Formula; Symmetry; Case; Method; Remark; Result
1T-NbS2; P-3m1; -; rVV10; -; density of states within about 0.4 eV of the Fermi level 0.554 states/eV per atom
YZn3Sb3; P6_3/mmc; -; SOGGA11; -; density of states within about 0.4 eV of the Fermi level 0.144 states/eV per atom
Ca3MgAg2; P4/mmm; -; r2SCAN+SOC; -; density of states within about 0.4 eV of the Fermi level 0.694 states/eV per atom
YHfSb; I4/mmm; -; GAM; -; density of states within about 0.4 eV of the Fermi level 0.875 states/eV per atom
TaMoC2; P-6; cell parameters taken from TaNbC2; WC; -; density of states within about 0.4 eV of the Fermi level 0.408 states/eV per atom
MoRh2Si; P4/mmm; -; r2SCAN+SOC; -; density of states within about 0.4 eV of the Fermi level 0.590 states/eV per atom
CaMgScWO6; Cm; -; DFT (PBEsol); -; "density of states within about 0.4 eV of the Fermi level 0.424 states/eV per atom; shear modulus (Hill average) 81.10 GPa; Young's modulus (Hill average) 210.6 GPa; highest zone-centre vibration of the computed cell 780.1 cm⁻¹; energy of mixing from Ca2ScWO6 and Mg2ScWO6 in the C2/m structure 13.43 meV/atom; Poisson's ratio (Hill average) 0.298"
La2CuZnSi2; Amm2; -; DFT (r2SCAN); -; density of states within about 0.4 eV of the Fermi level 0.608 states/eV per atom
Al3In5; Amm2; -; vdW-DF-C09; -; density of states within about 0.4 eV of the Fermi level 0.464 states/eV per atom
MoNi4; I4/m; -; optB88-vdW; -; density of states within about 0.4 eV of the Fermi level 1.094 states/eV per atom
VCrNi8; P4/m; -; OFR2; -; "density of states within about 0.4 eV of the Fermi level 1.338 states/eV per atom; energy of mixing from VNi4 and CrNi4 in the I4/m structure -1.492 meV/atom"
SnGeMnTe4; Cm; -; MGGAC; -; "density of states within about 0.4 eV of the Fermi level 0.316 states/eV per atom; spin polarisation near the Fermi level 11.07 %; largest spin moment on one atom 4.227 μB"
BaCaMo4O8; Amm2; -; HISS+SOC; -; density of states within about 0.4 eV of the Fermi level 0.205 states/eV per atom
ZrSnPt3Se10; P3m1; -; optB88-vdW; -; density of states within about 0.4 eV of the Fermi level 0.186 states/eV per atom
RbTaF3; Pm-3m; -; r2SCAN+D3(BJ); doubtful: a missing or small moment may come from starting with too little spin, or none; density of states within about 0.4 eV of the Fermi level 0.922 states/eV per atom
SrMg2PtSn; Fmm2; -; AM05; -; density of states within about 0.4 eV of the Fermi level 0.522 states/eV per atom
LaScAu2Ga2; C2/m; -; DFT (PBEsol); -; "density of states within about 0.4 eV of the Fermi level 0.588 states/eV per atom; highest zone-centre vibration of the computed cell 239.7 cm⁻¹"
TiAl; Pnma; -; AM05; -; density of states within about 0.4 eV of the Fermi level 0.716 states/eV per atom
Pt4InGa3Ge4; P-43m; -; optB86b-vdW; -; density of states within about 0.4 eV of the Fermi level 0.325 states/eV per atom
CaNi4O8; R-3m; -1.5% uniaxial strain along [0001]; DFT (PBEsol); -; "density of states within about 0.4 eV of the Fermi level 0.617 states/eV per atom; spin polarisation near the Fermi level 33.27 %; largest spin moment on one atom 1.218 μB; energy relative to the unstrained cell 0.890 meV/atom; uniaxial stress, positive in tension -1.615 GPa"
Zr3TiSi4; Cm; -; hybrid DFT (HSE06); -; "density of states within about 0.4 eV of the Fermi level 0.286 states/eV per atom; highest zone-centre vibration of the computed cell 439.6 cm⁻¹; energy of mixing from ZrSi and TiSi in the Cmcm structure 33.97 meV/atom"
Hf2TaV3N6; R32; on the lattice of Hf2TaNb3N6; DFT (PBEsol); -; density of states within about 0.4 eV of the Fermi level 0.489 states/eV per atom
Fe6AlGaSi4; I4/mmm; +1.5% uniaxial deformation along [001]; rSCAN; -; density of states within about 0.4 eV of the Fermi level 0.572 states/eV per atom
In4AuSb5; Imm2; -; DFT (PBEsol); -; density of states within about 0.4 eV of the Fermi level 0.417 states/eV per atom